Computed values

formula & space group & system & functional & remark & result \\
\hline
La3RuTe & C2/m & (010) surface, 8.6 Å film & r²SCAN & - & near-Fermi-level density of states (DOS, window half-width ≈ 0.2 eV) 0.632 states/eV per atom \\
(001)-oriented monoclinic CsAuSe3 surface & C2/c & 10.6 Å thick film & HSE06 & - & calculated Eg^dir 2.532 eV \\
(110)-oriented orthorhombic SnGe2 surface & Cmcm & H-capped slab of thickness 8.2 Å & HSE06 & - & calculated band gap Eg 1.6 eV \\
rhombohedral RhCu5 & R32 & - & MACE-MPA-0 (machine-learned potential) & without LO-TO splitting & highest Γ-point phonon frequency 239 1/cm \\
(101)-oriented tetragonal La3Cr2N6 surface & I4/mmm & 11.2 Å thick film & vdW-DF & doubtful: it includes the strain energy of another functional's geometry & surface energy per unit area 1.0 J m-2 \\
hexagonal Y6NiSiGe & P-6 & - & HSE06 & - & E_f -0.5 eV atom⁻¹ \\
FePt3Ni4 & Immm & (010) surface, 3.7 Å film & PBEsol+DMFT & - & calculated band gap Eg 0.0 eV \\
orthorhombic Pd8Zn2As & Immm & neutral point defect v(Zn), 33-site supercell & HSE06 & - & near-Fermi-level density of states (DOS, window half-width ≈ 0.4 eV) 0.305 states/eV per atom \\
TaIrSi & Pnma & (001) surface, 14.5 Å film & r²SCAN & - & WF 4.5 eV \\
monoclinic Hg2AsCl2 & C2/m & neutral point defect v(As) (site 2 of 2), 40-site supercell & HSE06 & doubtful & calculated largest energy gap near the Fermi level 1.350 eV; total spin magnetic moment of the cell 1 μB \\
MgRh4Se8 & F-43m & (001) surface, 15.6 Å film & rMS-RPBEl & doubtful: it includes the strain energy of another functional's geometry & surface energy per unit area 0.2 J m-2 \\
(010)-oriented orthorhombic RuIrCo3 surface & Imm2 & 3.5 Å thick film & PBEsol & - & magnetization M 1.0 μ_B/atom \\
γ′-Pt3Al & - & point defect Ge(Pt), site fraction 1/24 & r²SCAN & - & energy of substitution -0.4 eV \\
tetragonal Au2Cu2Sn & P4/mbm & - & PET-OMat-S (machine-learned potential) & - & E_f 0.0 eV atom⁻¹ \\
orthorhombic Ag2Se (silver(I) selenide) & Pnma & (010) surface, 4.8 Å thick film & r²SCAN & - & ionization potential 5.8 eV \\
tetragonal indium monotelluride & - & point defect Nb(In) (10-fold site), site fraction 1/16 & PET-OMAD-S (machine-learned potential) & doubtful: it relaxed to a cell whose proportions differ from the given one's by over 8% & energy of substitution 1.7 eV \\
full-Heusler Co2FeSi & - & point defect Zn(Si), site fraction 1/8 & PBEsol+DMFT & - & maximum dynamically screened moment of a d shell in the paramagnetic state 2.521 μB; largest unscreened (instantaneous) d-shell local moment 2.730 μB \\
(100)-oriented orthorhombic V2AuS4 surface & Imm2 & 7.8 Å thick film & HSE06 & - & WF 5.0 eV \\
hexagonal Sc3Pd2Zn3 & P-62m & - & MACE-MPA-0 (machine-learned potential) & - & bulk modulus B 74 GPa \\
Ga3As2Sb & Cmc21 & (110) surface, 4.0 Å film & HISS+SOC & - & calculated Eg^dir 2.619 eV \\
Pb4SnSe4Te & Cm & (010) surface, 4.3 Å film & LDA & - & conduction band minimum below the vacuum level 3.5 eV \\
orthorhombic LaGaO3 & Pnma & Ti substituting for La, 1 in 8 & r²SCAN & - & energy of substitution 4.0 eV \\
trigonal LiTiTe2 & P-3m1 & - & MACE-MPA-0 (machine-learned potential) & - & E_f -0.9 eV atom⁻¹ \\
(001)-oriented tetragonal Nb4CrN5 surface & I4/m & 8.6 Å thick film & r2SCAN+rVV10 & - & magnetization M 0.3 μ_B/atom \\